formula; system; theory; remark; result
a-InGaZnO4 at a low density of 5.24 g/cm³; O atom (bonded to 2 In and 1 Zn at 1.99 to 2.09 Å), defect-free, quenched sample 7; r2SCAN with semicore states; "such values missed their lab check; a learned potential made the glass"; ¹⁷O quadrupole coupling constant (C_Q) 5.16 MHz
amorphous indium gallium oxide with an atomic In:Ga ratio of 1:1; "O atom (bonded to 1 In and 2 Ga; 3.25 Å from the defect) at an O vacancy (charge 0; the missing O was bonded to 3 In; nearest metals In at 1.8 Å, In at 2.0 Å, In at 2.0 Å, Ga at 3.2 Å and In at 3.6 Å)"; LAK on r2SCAN geometries; "such values missed their lab check; a learned potential made the glass"; ¹⁷O quadrupole coupling constant (C_Q) 6.31 MHz
amorphous In-Ga-Zn oxide (In:Ga:Zn = 1:3:2); "O atom (bonded to 1 In, 2 Ga and 1 Zn; to 1 In and 2 Ga without the defect; 3.83 Å from the defect) at an O vacancy (charge +2; the missing O was bonded to 1 In, 1 Ga and 1 Zn; nearest metals In at 2.4 Å, Zn at 2.4 Å, Ga at 3.2 Å, Ga at 3.3 Å and In at 3.4 Å)"; HSE06 on r2SCAN geometries; "such values missed their lab check; a learned potential made the glass; includes a lasting rearrangement of the glass"; ¹⁷O quadrupole coupling constant (C_Q) -3.94 MHz
amorphous indium zinc oxide with an atomic In:Zn ratio of 1:3; "O atom (bonded to 4 Zn; 3.13 Å from the defect) at interstitial H (charge -1; as a hydroxyl; nearest metals Zn at 2.2 Å, Zn at 2.4 Å, Zn at 2.4 Å, In at 2.6 Å and Zn at 2.7 Å)"; LAK on r2SCAN geometries; "such values missed their lab check; a learned potential made the glass; it may ionize in a larger cell; metals trap two of the electrons, and in HSE06 such forms are almost never as stable as charge +1; includes a lasting rearrangement of the glass"; ¹⁷O quadrupole coupling constant (C_Q) -2.34 MHz
amorphous In-Ga-Zn oxide (In:Ga:Zn = 3:1:1); "O atom (bonded to 3 In; 3.99 Å from the defect) at an O vacancy holding two H (charge 0; as two H on metals; the missing O was bonded to 1 In and 3 Zn; nearest metals Zn at 1.9 Å, Zn at 2.1 Å, In at 2.1 Å, Zn at 2.8 Å and Zn at 3.3 Å)"; r²SCAN; "such values missed their lab check; a learned potential made the glass"; "¹⁷O quadrupole coupling constant (C_Q) 5.28 MHz; EFG asymmetry parameter η 0.53"
amorphous indium gallium oxide with an atomic In:Ga ratio of 1:5; O atom (bonded to 1 In and 3 Ga at 1.86 to 2.54 Å), defect-free, quenched sample 2; HSE06 on r2SCAN geometries; "such values missed their lab check; a learned potential made the glass"; ¹⁷O quadrupole coupling constant (C_Q) -2.31 MHz
amorphous indium zinc oxide with an atomic In:Zn ratio of 2:1; "O atom (bonded to 4 In; 3.00 Å from the defect) at interstitial H (charge -1; as H on metal; nearest metals Zn at 1.7 Å, In at 1.8 Å, Zn at 3.0 Å, In at 3.2 Å and In at 3.3 Å)"; r²SCAN; "such values missed their lab check; a learned potential made the glass; usually not the lowest form at this charge"; "¹⁷O quadrupole coupling constant (C_Q) -2.74 MHz; EFG asymmetry parameter η 0.54"
amorphous In-Ga-Zn-O (In:Ga:Zn = 1:2:1); "O atom (bonded to 1 In, 1 Ga and 1 Zn; 3.73 Å from the defect) at interstitial H (charge +1; as a hydroxyl; nearest metals Ga at 2.4 Å, Ga at 2.4 Å, Zn at 2.4 Å, Ga at 2.7 Å and Zn at 2.8 Å)"; r²SCAN; "such values missed their lab check; a learned potential made the glass"; "¹⁷O quadrupole coupling constant (C_Q) 5.61 MHz; EFG asymmetry parameter η 0.39"
amorphous In-Ga-Zn oxide (In:Ga:Zn = 4:2:3); "O atom (bonded to 3 In and 1 Ga; 2.92 Å from the defect) at interstitial H (charge -1; as H on metal; nearest metals In at 1.9 Å, In at 1.9 Å, Ga at 2.8 Å, Ga at 2.9 Å and In at 3.2 Å)"; HSE06 on r2SCAN geometries; "such values missed their lab check; a learned potential made the glass; usually not the lowest form at this charge; the sign means little, as η is near 1"; ¹⁷O quadrupole coupling constant (C_Q) -1.14 MHz
amorphous In-Ga-Zn-O (In:Ga:Zn = 2:1:1); "O atom (bonded to 1 In and 2 Ga; 2.59 Å from the defect) at interstitial H (charge -1; as H on metal; nearest metals Ga at 1.6 Å, In at 2.1 Å, Ga at 2.9 Å, Ga at 3.3 Å and Ga at 3.7 Å)"; r²SCAN; "such values missed their lab check; a learned potential made the glass; usually not the lowest form at this charge; includes a lasting rearrangement of the glass"; "¹⁷O quadrupole coupling constant (C_Q) 4.59 MHz; EFG asymmetry parameter η 0.77"
amorphous In-Ga-Zn oxide (In:Ga:Zn = 5:1:3); "O atom (bonded to 2 In and 1 Ga; 3.88 Å from the defect) at interstitial H (charge +1; as a hydroxyl; nearest metals In at 2.5 Å, In at 2.5 Å, In at 3.0 Å, In at 3.0 Å and In at 3.0 Å)"; HSE06 on r2SCAN geometries; "such values missed their lab check; a learned potential made the glass; the sign means little, as η is near 1"; ¹⁷O quadrupole coupling constant (C_Q) 4.62 MHz
amorphous In-Ga-Zn oxide (In:Ga:Zn = 3:1:2); O atom (bonded to 2 In and 1 Ga at 1.80 to 2.19 Å), defect-free, quenched sample 3; r²SCAN; "such values missed their lab check; a learned potential made the glass; the sign means little, as η is near 1"; "¹⁷O quadrupole coupling constant (C_Q) 5.23 MHz; EFG asymmetry parameter η 0.91"